First-principles data

PET-MAD-S 1.6 (machine-learned potential) predicts that Fr₂NbOF₅ (I4mm, #107) has a polycrystalline shear modulus in the Voigt-Reuss-Hill approximation of 3.86 GPa, an aggregate Young's modulus Y (VRH) of 10.31 GPa, an elastic stiffness constant C11 of 24.19 GPa, an elastic stiffness constant C12 of 4.76 GPa, an elastic stiffness constant C13 of 3.86 GPa and an elastic stiffness constant C33 of 21.24 GPa.
SevenNet-0 (machine-learned potential) predicts that Pt₂PdAl (P4/mbm, #127) (remark: doubtful: it relaxed to a cell whose proportions differ from the given one's by over 8%) has a polycrystalline shear modulus in the Voigt-Reuss-Hill approximation of 42.33 GPa, an aggregate Young's modulus Y (VRH) of 118.0 GPa, an elastic stiffness constant C11 of 260.8 GPa, an elastic stiffness constant C12 of 130.3 GPa, an elastic stiffness constant C13 of 172.0 GPa and an elastic stiffness constant C33 of 199.1 GPa.
PET-OMat-S (machine-learned potential) gives ZrSn₃S₇Se (R3m, #160) a polycrystalline shear modulus in the Voigt-Reuss-Hill approximation of 20.73 GPa, an aggregate Young's modulus Y (VRH) of 51.81 GPa, an elastic stiffness constant C11 of 66.49 GPa, an elastic stiffness constant C12 of 19.87 GPa, an elastic stiffness constant C13 of 16.07 GPa and an elastic stiffness constant C33 of 73.11 GPa.
PET-MAD-S 1.6 (machine-learned potential) gives Ti₃Ru₄Ir (R3̄m, #166) a polycrystalline shear modulus in the Voigt-Reuss-Hill approximation of 57.78 GPa, an aggregate Young's modulus Y (VRH) of 158.0 GPa, an elastic stiffness constant C11 of 293.1 GPa, an elastic stiffness constant C12 of 183.4 GPa, an elastic stiffness constant C13 of 126.4 GPa and an elastic stiffness constant C33 of 327.3 GPa.
DFT (PBEsol) predicts that GaSbO₄ (F4̄3m, #216) has a polycrystalline shear modulus in the Voigt-Reuss-Hill approximation of 19.34 GPa, an aggregate Young's modulus Y (VRH) of 54.09 GPa, an elastic stiffness constant C11 of 101.2 GPa, an elastic stiffness constant C12 of 82.48 GPa and an elastic stiffness constant C44 of 31.26 GPa.
PET-MAD-S 1.6 (machine-learned potential) gives Al₄As₃Sb (Amm2, #38) a polycrystalline shear modulus in the Voigt-Reuss-Hill approximation of 35.76 GPa, an aggregate Young's modulus Y (VRH) of 89.97 GPa, a Hill-averaged Poisson ratio of 0.258, a calculated Vickers hardness (empirical relation) of 5.400 GPa, a longitudinal wave velocity of the polycrystalline aggregate of 5.338 km/s and a polycrystalline shear wave velocity of 3.049 km/s.
DFT (PBEsol) predicts that Ti3IrRhIn3 (P-6) has a polycrystalline shear modulus in the Voigt-Reuss-Hill approximation of 70.73 GPa, an aggregate Young's modulus Y (VRH) of 182.6 GPa, an elastic stiffness constant C11 of 245.1 GPa, an elastic stiffness constant C12 of 115.1 GPa, an elastic stiffness constant C13 of 87.31 GPa and an elastic stiffness constant C33 of 240.4 GPa.
PET-OMat-S (machine-learned potential) gives Zr₂Ti₃VO₂ (Imm2, #44) a polycrystalline shear modulus in the Voigt-Reuss-Hill approximation of 52.20 GPa, an aggregate Young's modulus Y (VRH) of 138.4 GPa, a frequency of the highest optical mode at Γ in the computed cell of 480.8 1/cm, an energy of mixing ΔE_mix (reference states: ZrTi₂O and ZrV₂O, both in space group Cmmm) of -8.893 meV per atom, a Hill-averaged Poisson ratio of 0.326 and a longitudinal wave velocity of the polycrystalline aggregate of 5.968 km/s.
PET-MAD-S 1.6 (machine-learned potential) gives KLuPo2 (P63/mmc) a polycrystalline shear modulus in the Voigt-Reuss-Hill approximation of 19.76 GPa, an aggregate Young's modulus Y (VRH) of 48.53 GPa, an elastic stiffness constant C11 of 63.23 GPa, an elastic stiffness constant C12 of 18.25 GPa, an elastic stiffness constant C13 of 14.03 GPa and an elastic stiffness constant C33 of 50.72 GPa.
PET-OMat-S (machine-learned potential) predicts that CuAgCdSnSTe3 (P1) has a polycrystalline shear modulus in the Voigt-Reuss-Hill approximation of 15.52 GPa, an aggregate Young's modulus Y (VRH) of 41.54 GPa, a frequency of the highest optical mode at Γ in the computed cell of 275.8 1/cm, an energy of mixing ΔE_mix (reference states: Ag₂CdSnSTe₃ and Cu₂CdSnSTe₃, both in space group Cm) of -1.930 meV per atom, a Hill-averaged Poisson ratio of 0.338 and a longitudinal wave velocity of the polycrystalline aggregate of 3.362 km/s.
DFT (PBEsol) gives TlCu3O2 (P2) a polycrystalline shear modulus in the Voigt-Reuss-Hill approximation of 3.45 GPa, an aggregate Young's modulus Y (VRH) of 10.15 GPa, a Hill-averaged Poisson ratio of 0.472, a longitudinal wave velocity of the polycrystalline aggregate of 2.963 km/s, a polycrystalline shear wave velocity of 0.676 km/s and a ΘD (elastic) of 91.91 K.
PET-MAD-S 1.6 (machine-learned potential) predicts that NaLiAl₂O₄ (R3̄m, #166) (1/1 superlattice) has a polycrystalline shear modulus in the Voigt-Reuss-Hill approximation of 113.3 GPa, an aggregate Young's modulus Y (VRH) of 269.6 GPa, an elastic stiffness constant C11 of 379.9 GPa, an elastic stiffness constant C12 of 85.36 GPa, an elastic stiffness constant C13 of 30.67 GPa and an elastic stiffness constant C33 of 277.4 GPa.
DFT (r2SCAN) predicts that Mn2Sn (I4/mmm) (remark: doubtful) has a polycrystalline shear modulus in the Voigt-Reuss-Hill approximation of 27.28 GPa, an aggregate Young's modulus Y (VRH) of 73.56 GPa, an elastic stiffness constant C11 of 104.8 GPa, an elastic stiffness constant C12 of 98.16 GPa, an elastic stiffness constant C13 of 68.42 GPa and an elastic stiffness constant C33 of 80.70 GPa.
MACE-MPA-0 (machine-learned potential) predicts that Co₉CuPd₂ (Immm, #71) has a polycrystalline shear modulus in the Voigt-Reuss-Hill approximation of 90.24 GPa, an aggregate Young's modulus Y (VRH) of 232.7 GPa, a frequency of the highest optical mode at Γ in the computed cell of 228.2 1/cm, an energy of mixing ΔE_mix (reference states: Co₃Pd and Co₃Cu, both in space group I4/mmm) of 6.687 meV per atom, a Hill-averaged Poisson ratio of 0.289 and a longitudinal wave velocity of the polycrystalline aggregate of 5.696 km/s.
PET-OMAD-S (machine-learned potential) predicts that Sc3Ag2Al (P-3m1) has a polycrystalline shear modulus in the Voigt-Reuss-Hill approximation of 35.30 GPa, an aggregate Young's modulus Y (VRH) of 92.76 GPa, an elastic stiffness constant C11 of 144.0 GPa, an elastic stiffness constant C12 of 63.27 GPa, an elastic stiffness constant C13 of 43.09 GPa and an elastic stiffness constant C33 of 160.9 GPa.
PET-OMAD-S (machine-learned potential) gives Na₂Mg₂Si₂O₇ (P3̄1m, #162) a polycrystalline shear modulus in the Voigt-Reuss-Hill approximation of 62.15 GPa, an aggregate Young's modulus Y (VRH) of 157.8 GPa, an elastic stiffness constant C11 of 209.2 GPa, an elastic stiffness constant C12 of 70.72 GPa, an elastic stiffness constant C13 of 49.47 GPa and an elastic stiffness constant C33 of 272.2 GPa.